{"compound": "Ni3GeS4", "space_group": "Pc", "method": "PBEsol+DMFT", "largest persistent d-electron local moment in the paramagnet [Bohr magnetons]": 0.341, "largest instantaneous d-shell moment m_inst [Bohr magnetons]": 1.067, "m*/m_band": 1.825}
{"compound": "C3HClTe3", "space_group": "P21/c", "method": "r2SCAN+D3(BJ)", "volumetric mass density [g/cm^3]": 4.112, "average nearest-neighbor distance ⟨dNN⟩ [angstrom]": 1.680, "lattice constant a [angstrom]": 4.374, "unit-cell parameter b [angstrom]": 11.29, "lattice constant c [angstrom]": 14.97, "conventional unit cell angle β [deg]": 95.72}
{"compound": "Sr2Bi2O2Se3", "space_group": "C2/m", "system": "(001) in-plane biaxial strain of +3%", "method": "HSE06", "lattice constant a [angstrom]": 14.01, "unit-cell parameter b [angstrom]": 4.216, "lattice constant c [angstrom]": 9.583, "volumetric mass density [g/cm^3]": 6.147, "average nearest-neighbor distance ⟨dNN⟩ [angstrom]": 2.458, "shortest Sr–X distance (X in the first shell) [angstrom]": 2.477}
{"compound": "H6InGaN2F6", "space_group": "Cm", "system": "(001) in-plane biaxial strain of +2%", "method": "r2SCAN", "lattice constant a [angstrom]": 9.925, "unit-cell parameter b [angstrom]": 5.807, "lattice constant c [angstrom]": 5.603, "volumetric mass density [g/cm^3]": 3.421, "average nearest-neighbor distance ⟨dNN⟩ [angstrom]": 1.471, "shortest H–X distance (X in the first shell) [angstrom]": 1.021}
{"compound": "SrRh6Sn3Bi", "space_group": "P-6m2", "method": "WC", "calculated VBM–CBM gap [eV]": 0.0}
{"compound": "3R-Lu2CCl2", "system": "uniaxial [1-100] strain of +2%", "method": "r2SCAN+D3(BJ)", "strain energy per atom [meV atom⁻¹]": 3.439, "uniaxial stress (tension positive) [GPa]": 3.050}
{"compound": "Mg3HgS3Se", "space_group": "Amm2", "method": "HSE12s", "average electron effective mass [m_e]": 0.21}
{"compound": "TiRuNi3Al3", "space_group": "Amm2", "system": "uniaxial [100] strain of +1.6%", "method": "r2SCAN", "lattice constant a [angstrom]": 4.219, "unit-cell parameter b [angstrom]": 8.414, "lattice constant c [angstrom]": 5.706, "volumetric mass density [g/cm^3]": 6.656, "average nearest-neighbor distance ⟨dNN⟩ [angstrom]": 2.523, "shortest Ti–X distance (X in the first shell) [angstrom]": 2.522}
{"compound": "ZrGeO4", "space_group": "P4/nbm", "system": "(001) in-plane biaxial strain of +1%", "method": "rev-vdW-DF2", "calculated minimum direct energy gap [eV]": 3.622}
{"compound": "MnO3Cl", "space_group": "Cmc21", "method": "HSE06+D3", "maximum distance from Cl to its first-shell neighbors [angstrom]": 2.080}
{"compound": "GdYP2", "space_group": "R-3m", "system": "(0001) in-plane biaxial strain of -1.2%", "method": "PBEsol", "volume per atom [A^3/atom]": 22}
{"compound": "YPd2P2", "space_group": "P4/nmm", "method": "PBEsol", "volume per atom [A^3/atom]": 17}